According to r2SCAN on HSE06 geometries, a pair made of carbon incorporated on the oxygen sublattice and the oxygen vacancy (CO–VO) in alpha-Al2O3 (charge +1, spin 1/2, about C1 symmetry, nucleus: O with 4 Al at 1.86 to 1.98 Å, 2.79 Å from the atom with the most spin) has a ¹⁷O quadrupole coupling constant of 2.20 MHz and a site spin magnetisation (Voronoi-cell integration) of 0.036 electrons. At the RPBE ΔSCF on r2SCAN+rVV10 geometries level, a C atom (bonded to 2 H, C and S) of intact adsorbed EtSH on clean NiSi(010) (Pnma setting, b the shortest axis) (surface concentration Γ = 0.89 nm⁻²) (remark: its lab check passed, but had no case like this; the thin slab distorts; the surface is metastable, as it has a lower form; at best metastable, as a reacted form is lower) shows a binding energy of the C 1s photoemission line (zero at the Fermi level, calibrated using one measured line) of 285.52 eV. At the PBE0-D3(BJ) level, gaseous Ru(CO)4(OH2) shows a molecular dipole moment of 4.53 D, a HOMO level of -6.38 eV, a calculated ΔE_HOMO-LUMO of 4.05 eV, a ZPE of 152.5 kJ/mol, a standard-state entropy at 298 K of 464 J/(mol K) and a harmonic vibrational frequency of the most intense IR band of 2058 cm-1. According to r2SCAN+rVV10, zinc blende GaN with Sc on 41.7% of the cation sites (stress-free, one quasi-random Ga28Sc20N48 cell) has an a of 4.646 Å. According to r2SCAN+rVV10//rev-vdW-DF2, adsorbed CH2CHC on Mo(110) (remark: the same calculation in rev-vdW-DF2 missed its lab check) has an energy of formation from CH4(g) and H2(g) of 2.14 eV. At the r2SCAN molecular dynamics level, one impact of a neutral 15 eV Ar atom on clean m-HfO2(-111) (incident along the normal, aimed at a point 0.1 Å from the middle of the widest gap between the top atoms, on a line that passes 0.30 Å from O 2.0 Å below the top and 1.78 Å from Hf 1.5 Å below the top, slab at 0 K, depths below the host's highest atom, negative above it) (remark: one trajectory, not a mean) shows a ΔPE at 156.6 fs of 3.96 eV. At the r2SCAN+rVV10//rev-vdW-DF2 level, CH2NH adsorbed on Si-terminated TaSi2(10-12) (remark: the same calculation in rev-vdW-DF2 missed its lab check on binding energies; the surface itself rearranges) shows a Gibbs adsorption energy within the harmonic approximation at 200 °C and 10 Pa of -0.86 eV, a Gibbs adsorption energy within the harmonic approximation at 300 °C and 10 Pa of -0.58 eV and a Gibbs adsorption energy within the harmonic approximation at 400 °C and 10 Pa of -0.31 eV. According to PBEsol + Landauer transport, a Σ17(334) symmetric grain boundary with a [1-10] tilt axis in FCC Cu (remark: the same calculation in r2SCAN missed its lab check; a lower structure may exist; may depend on the cell's size) has an ASR (area-specific resistance) of 0.112 fΩ m², an average reflection probability R of 11.1 % and a Landauer conductance per unit cross-sectional area of 0.9908 ×10¹⁵ S/m². According to RPBE, epitaxial Pt strained to the in-plane lattice of Au(110) (remark: the same calculation in r2SCAN+rVV10 missed its lab check on wetting; includes a change of the substrate itself) has a formation energy per atom of monolayer 1 relative to the unstrained bulk metal (negative = wetting) of 0.65 eV, a change in surface energy on adding the first monolayer, relative to the bulk metal of 0.84 J m-2, an energy released per atom on forming the first monolayer from free gas-phase atoms (positive if exothermic) of 4.18 eV and an energy cost per atom of placing the first monolayer in the second layer, with the substrate's top layer above it of -0.33 eV. According to r2SCAN+rVV10, bilayer WSe2 on monolayer MoSe2 with the stacking sequence AbA/BaB/AbA (site letters run upward, cations lowercase and anions uppercase, layers constrained to equal in-plane lattice constants) (remark: not checked against measurements) has an interplanar spacing across the van der Waals gap between layers 1 and 2 from the bottom of 3.259 Å and an interplanar spacing across the van der Waals gap between layers 2 and 3 from the bottom of 3.265 Å. According to transition-state theory with Eckart tunneling on PBE0-D3(BJ)//ωB97X-D3(BJ), the bimolecular oxidative-addition reaction between Co(CH2CHCH2)(CO)2(g) and NH3(g) producing CoH(CH2CHCH2)(NH2)(CO)2(g) (remark: the same calculation in ωB97M-V missed its lab check on rates; may be far slower at low pressure) has a log10 rate constant (cm3 molecule-1 s-1, 100 °C, high-P limit) of -35.0, a log10 rate constant (cm3 molecule-1 s-1, 200 °C, high-P limit) of -30.4, a log10 rate constant (cm3 molecule-1 s-1, 300 °C, high-P limit) of -27.4 and a log10 rate constant (cm3 molecule-1 s-1, 400 °C, high-P limit) of -25.3. At the PBE0-D3(BJ) level, the gas-phase reaction LaCp3(NHMe2) → LaCp3 + HNMe2 shows a La-N bond length to the leaving ligand in the reactant of 2.749 Å, a total Wiberg-Mayer bond order to the leaving ligand of 0.30, a reciprocal of the compliance constant of the bond that breaks of 50 N/m, a q_Bader(LG), reactant (LG = leaving group) of 0.04 e and a ΔE_elec for dissociation into unrelaxed fragments of 97 kJ/mol. At the r2SCAN+rVV10 level, wurtzite Al0.75Sc0.25N with Zn on 4.17% of the cation sites and O on 4.17% of the anion sites (stress-free, one quasi-random Al34Sc12Zn2N46O2 cell, uniform polarization reversal through the layered hexagonal structure) shows a ½ΔP on switching, c-axis component of 116.2 μC/cm², an average anion displacement relative to the cations of 1.110 Å and an effective anion charge averaged over the switching path of -2.94 e. At the HSE06 hybrid DFT level, interstitial oxygen in amorphous indium gallium zinc oxide (In:Ga:Zn = 1:1:4) (at a site where it rests at charge 0 as a peroxide ion, with O bonded to Zn at 2.09 Å, Zn at 2.48 Å, In at 2.58 Å, and O bonded to Zn at 2.07 Å, In at 2.20 Å, In at 2.23 Å) (remark: a learned potential made the glass; not checked against measurements, and a related check on crystals missed; a single hole may be bound too weakly; one site in one model) shows an effective U of the defect of -0.27 eV. According to DD-PBE0 on HSE06 geometries, Cu on Hf's site in HfZrO4 (Pc) (polar orthorhombic phase, Hf and Zr in alternate (001) planes, charge 0, spin 3/2, about C1 symmetry, nucleus: Zr with 7 O at 2.03 to 2.29 Å, 3.62 Å from the atom with the most spin) (remark: hardly checked against measurements for such a metal; a lower, rearranged state exists; the isotropic part is numerically unsure by about 3 MHz; the isotropic part lacks core polarization) has an isotropic ⁹¹Zr HFCC of -3.36 MHz. According to HSE06 hybrid DFT, amorphous indium gallium oxide (In:Ga = 1:2 in atomic ratio) with interstitial hydrogen (site mean) (remark: a learned potential made the glass; not checked against measurements) has a minimum activation energy for a single proton jump to another O, charge state +1 of 0.76 eV.